Calculated properties

[r2SCAN] CaY₅Ru₄ intermetallic (P4/mmm, tetragonal): formation enthalpy = -0.27 eV atom⁻¹
[r2SCAN] PtSi₆₄ (platinum silicide) (R3̄m, rhombohedral): formation enthalpy = 0.02 eV atom⁻¹
[r2SCAN] Sc₄Ni₃Al₁₆ intermetallic (P4/mmm, tetragonal): formation enthalpy = -0.51 eV atom⁻¹
[r2SCAN] zeta-vanadium pentoxide: formation enthalpy = -2.44 eV atom⁻¹ [experiment: V2O5 (Pmmn): formation enthalpy = -370.6 kcal/mol, or -2.296 eV/atom (298.15 K)]
[r2SCAN] Pd₂VO₆ (palladium vanadium oxide) (P4₂/mnm, tetragonal): formation enthalpy = -1.21 eV atom⁻¹
[r²SCAN+rVV10] K₃Sc₂InTe₆ (potassium scandium indium telluride) (C2/m, monoclinic): formation enthalpy = -1.23 eV atom⁻¹
[r2SCAN] HoV6Sn6 (P6/mmm): formation enthalpy = -0.26 eV atom⁻¹
[r2SCAN] Ti₈Ta₂Nb intermetallic (C2/m, monoclinic): formation enthalpy = 0.09 eV atom⁻¹
[r2SCAN] Y₅In₃ intermetallic (Cmmm, orthorhombic): formation enthalpy = -0.46 eV atom⁻¹
[r²SCAN+U] NpPO₄Cl (C2/m, monoclinic): formation enthalpy = -2.87 eV atom⁻¹
[r2SCAN] CaLaPd₄Al₂ intermetallic (P6̄m2, hexagonal): formation enthalpy = -0.85 eV atom⁻¹
[r²SCAN+rVV10] CrNaGeSe₃ (P2₁/m, monoclinic): formation enthalpy = -0.80 eV atom⁻¹
[r2SCAN] TlPaVO₅ (thallium protactinium vanadium oxide) (C2/c, monoclinic): formation enthalpy = -2.77 eV atom⁻¹
[r²SCAN+rVV10] SnPo (R3m, rhombohedral): formation enthalpy = -0.15 eV atom⁻¹
[r2SCAN] YbMgSn intermetallic (P6̄2m, hexagonal): formation enthalpy = -0.63 eV atom⁻¹
[r2SCAN] AlBiGeO₅ (Pbam, orthorhombic): formation enthalpy = -2.15 eV atom⁻¹
[r2SCAN] YMg₁₂ intermetallic (I4/mmm, tetragonal): formation enthalpy = -0.03 eV atom⁻¹
[r2SCAN] UPd₂Al₃ intermetallic (P6/mmm, hexagonal): formation enthalpy = -0.72 eV atom⁻¹
[r2SCAN] YRbSi₂O₆ (C2/c, monoclinic): formation enthalpy = -3.13 eV atom⁻¹
[r²SCAN+rVV10] Li2PaSe3 (Immm): formation enthalpy = -1.54 eV atom⁻¹
[r2SCAN] Pd₇GeSb₂ (I4/mmm, tetragonal): formation enthalpy = -0.38 eV atom⁻¹
[r²SCAN+rVV10] RuRb₂Br₄F₂ (C2/m, monoclinic): formation enthalpy = -1.64 eV atom⁻¹
[r2SCAN] Ca₅ZnPb₃ intermetallic (P6₃/mcm, hexagonal): formation enthalpy = -0.59 eV atom⁻¹
[r2SCAN] YSc2GeC (P4/mmm): formation enthalpy = -0.77 eV atom⁻¹